DFT results

Calculations on the first intermediate in the aqueous oxidation of the Ge-Si bond of Ge(OH)2-Si on an edge of a ten-atom cage cut from silicon and capped with H, as on a (100) face, with Si elsewhere (a cluster model of SiGe) by H2O2 (3 further explicit waters, etchant at 1 mol/L, multistep oxidation; at this point: with the bond whole) with ωB97M-V/SMD//B3LYP-D4 yield a Ge-Si WBO (bond to leaving group) of 0.47, a net atomic charge of the germanium centre from intrinsic atomic orbitals of 0.57 e and an IAO atomic charge on the departing Si atom of 0.50 e. With ωB97M-V/SMD//B3LYP-D4, we obtain for the intermediate in aqueous ClO⁻ oxidation of the Ge-Si bond in the Ge(SiH$_{3}$)$_{3}$-SiH$_{3}$ SiGe cluster model (3 further explicit waters, etchant at 1 mol/L, multistep oxidation; at this point: with the bond whole) a Ge-Si WBO (bond to leaving group) of 0.93, a net atomic charge of the germanium centre from intrinsic atomic orbitals of -0.31 e and an IAO atomic charge on the departing Si atom of 0.56 e.